compound, space group, system, measured, functional, remark, result
Al2TeS4, C2/m, -, -, r²SCAN+D3(BJ), -, mean atomic volume 23.2 A^3/atom
cubic lanthanum ferrite, -, -, LaFeO3 (Pnma): ordered moment 4.6 μB (for Fe), DFT (PBEsol), -, density of states within about 0.2 eV of the Fermi energy 0.481 states/eV per atom; degree of spin polarisation around E_F -62.68 %; largest local spin magnetic moment μ_spin 2.247 μB
gallium aluminum phosphide (Ga3AlP4), Cm, -, -, HSE06@PBE, -, computed smallest direct gap 2.238 eV
nickel tantalate (NiTa2O6), Cmmm, -, -, DFT (PBEsol), not the ground state, formation energy per atom -2.38 eV/atom
Al2InBSb4, P-4m2, -, -, PET-OMat-S (machine-learned potential), -, K_0 52 GPa
CsHI2, I4/mcm, -0.5% [100] uniaxial strain, -, DFT (PBEsol), -, directionally averaged hole effective mass (harmonic mean) 0.819 m_e; strain energy E_s 0.032 meV per atom; uniaxial stress (tension positive) -0.050 GPa
wolframite-type scandium tantalate, -, +1.2% [010] uniaxial strain, -, G0W0+BSE, -, binding energy E_bind of the lowest momentum-direct exciton 0.676 eV; E_X (lowest bright state) 5.901 eV; refractive index n at 589 nm with electron-hole interaction 2.201
intermetallic HfAgZn2, Fm-3m, -, -, r2SCAN meta-GGA, -, mean atomic volume 16.3 A^3/atom